{"compound": "gas-phase reaction SiF3(OSiMe3) → SiF3 + OSiMe3", "method": "ωB97M(2)//PBE0-D3(BJ)", "remark": "not checked against measurements", "bond-breaking enthalpy at 298 K [kJ/mol]": 608.5}
{"compound": "a-Al2O3 with F coverage of 7.2 nm⁻²", "system": "surface O atom (bonded to 2 Al, and to Hf of the adsorbate; 1.7 Å below the adsorbate-free surface's top heavy atom) beside reacted HfCl4 (split into Cl3Hf (on F and O) and Cl (on Al)), θ = 0.90 nm⁻²", "method": "r²SCAN+rVV10", "remark": "one small patch, and a learned potential made the glass; the surface is metastable, as it has a lower form; other products may be lower", "shortest O-Al bond distance [Å]": 1.76, "maximum O–Al bond length [Å]": 1.84, "bond length between surface O and adsorbate Hf [Å]": 2.24}
{"compound": "zinc blende GaN with Zn on 4.17% of the cation sites and Zr on 4.17% of the cation sites", "system": "stress-free, one quasi-random Ga44Zn2Zr2N48 cell", "method": "DFT-r2SCAN", "remark": "not checked against measurements", "energy relative to the wurtzite phase [meV per formula unit]": 25.7}
{"compound": "Ir substituting for Zr in amorphous Zr41Si11N48", "system": "unweighted average over sites", "method": "DFT-r2SCAN", "remark": "not checked against measurements; a learned potential made the glass", "substitution energy relative to bulk Ir and bulk Zr [eV]": 4.08}
{"compound": "nickel monoaluminide", "space_group": "Pm-3m", "system": "freestanding (100) thin film (t = 0.72 nm), conduction along [011] at 300 K, ordered array of 6.1 fluorine adatoms per nm² on the upper face of 5 atomic layers ending in aluminum on both sides", "method": "PBEsol on rescaled r²SCAN geometries", "remark": "not checked against measurements", "G_ball/W (ΔE_F = -0.2 eV) [G₀/nm]": 9.13, "G_ball/W (ΔE_F = -0.1 eV) [G₀/nm]": 8.15, "G_ball/W (ΔE_F = +0.1 eV) [G₀/nm]": 9.22, "G_ball/W (ΔE_F = +0.2 eV) [G₀/nm]": 9.44}
{"compound": "hydrolytic cleavage of the silicon–oxygen bond of the SiO2 model compound Si(OH)3-OSiH3 by H3O⁺ in aqueous acid", "system": "extra explicit waters: 2, etchant: 1 M, mechanism: associative", "method": "PBE0-D3(BJ)/SMD//B3LYP-D4", "remark": "this method missed its lab check; probably too high, as the hydronium must stay beside the bond", "Gibbs energy change ΔG for forming the prereaction complex from the separated reactants at 25 °C [kJ/mol]": 18.2, "Gibbs free energy difference ΔG at 25 °C of transition state 1 (Si-O formation accompanied by H transfer) with respect to the sum of the isolated reactants [kJ/mol]": 82.0, "ΔG of the adduct intermediate with respect to the separate reactants at 25 °C [kJ/mol]": 75.6, "free-energy change from the separated reactants to the second transition state (Si–O bond scission accompanied by hydrogen transfer) at 25 °C [kJ/mol]": 81.8, "product-complex free energy at 25 °C, referenced to the free reactants [kJ/mol]": 43.6}
{"compound": "[VO2F2]⁻(aq)", "system": "tetrahedral geometry, singlet state", "method": "ωB97M-V/SMD//B3LYP-D4 with no outer waters", "net atomic charge of vanadium from intrinsic atomic orbitals [e]": 1.51, "IAO charge per coordinated F (avg.) [e]": -0.57, "mean intrinsic atomic orbital (IAO) charge per oxo group [e]": -0.69}
{"compound": "Zr-doped CaTiO3 perovskite (7 Zr replacing Ti per 8 f.u.)", "system": "single SQS, relaxed to zero stress", "method": "DFT-PBEsol", "remark": "not checked against measurements", "ΔE vs. 0.125 CaTiO3 (perovskite) + 0.875 CaZrO3 (perovskite) [meV per formula unit]": 37.5}
{"compound": "wurtzite AlN with Zn on 16.7% of the cation sites and Hf on 16.7% of the cation sites", "system": "(0001) film at +2% biaxial strain, one quasi-random Al32Zn8Hf8N48 cell, single domain", "method": "r²SCAN+rVV10", "remark": "not checked against measurements", "elastic constant C11 [GPa]": 299, "elastic constant C12 [GPa]": 126, "elastic constant C13 [GPa]": 120, "elastic constant C33 [GPa]": 219, "elastic constant C44 [GPa]": 105}
{"compound": "H⁻ production by DEA to gas-phase AlH(AsH3) with Al(AsH3) as the neutral fragment", "method": "ωB97M-V//ωB97X-D3(BJ)", "remark": "not checked against measurements; the neutral has a lower form", "reaction threshold energy from thermochemistry at 0 K [eV]": 2.34}
{"compound": "hydroxylated monoclinic ZrO2(-111), with 4.5 bridging OH per nm²", "system": "reaction O-[C5H13O2Si]* + MoO2Cl2 → O-MoO2Cl* + [C5H13O2Si]Cl* at a full inhibitor layer of trimethoxy(propyl)silane (bound by Si(nPr)(OMe)3 + H* → SiC5H13O2* + CH4O; 2.3 per nm²), less one molecule per cell,, 1.33 nm² cell, gas at 10 Pa", "method": "transition-state theory on rev-vdW-DF2//r²SCAN+rVV10", "remark": "not checked against measurements; with estimated vibrations", "log10 k_fwd (k_fwd in s⁻¹, adsorbed reactant) at 400 °C": -2.3}
{"compound": "Lu-doped wurtzite Al0.75Sc0.25N with Lu on 8.33% of cation sites", "system": "zero pressure, single Al32Sc12Lu4N48 SQS realization, uniform (no nucleation or domain walls) switching through the layered hexagonal structure", "method": "DFT (LDA)", "remark": "not checked against measurements", "transition-state energy for polarization switching, relative to the initial polar state [meV per formula unit]": 71.9, "end-point energy difference of the switching path (final minus initial) at fixed dopant arrangement [meV per formula unit]": 11.7, "switched charge density along c divided by two (P_s) [μC cm⁻²]": 108.6}